Computed values

RPBE on r2SCAN geometries gives Mn diffusion by exchange with a vacancy in dimolybdenum carbide (Pbcn, no. 60) (substituting for Mo, with an Mo vacancy partner, cell setting a < c < b) a local magnetic moment on Mn in the most stable configuration of 2.57 μ_B.
DFT (r2SCAN) gives Mn on Ti's site at the top of the slip by 1/3[-12-10] on (10-10) in Ti (P63/mmc) (remark: this method probably overstates the magnetism) a magnetic moment of Mn at the site nearest the fault plane of 3.62 μ_B and a magnetic moment of the manganese atom at a site remote from the fault plane of 3.60 μ_B.
DFT (PBEsol) predicts that the solute Mn on the (0001) surface of ruthenium (P6_3/mmc, no. 194) (Mn substituting for a surface Ru atom at the foot of the close-packed A step (square microfacet), one per 8.1 Å of step, unreconstructed vicinal (01-19) surface, alternating A and B steps, mean terrace width 10.5 Å) has a Mn site moment, m(Mn) of 2.7 μ_B.
DFT (r2SCAN) gives Mn substituting for Al (MnAl) in ruthenium aluminide (Pm-3m, no. 221) (CsCl structure, 108-atom host supercell) a Mn site moment, m(Mn) of 3.10 μ_B.